Bi₂InSe₄I in R3m; DFT-r2SCAN; cell volume per atom: 32.8 Å³ per atom